NaLi2AsO4(110) surface (Pmn21), thickness t = 8.4 Å; r²SCAN+rVV10; electron affinity 1.01 eV